{"formula": "B19 VPt", "sg": "Pmma", "case": "(001) surface, 4.7 Å film", "xc": "r2SCAN", "surface energy per unit area [J m⁻²]": 2.08}
{"formula": "stannite CdCu₂GeS₄(100)", "case": "10.9 Å thick film", "xc": "r2SCAN", "surface energy per unit area [J m⁻²]": 0.86}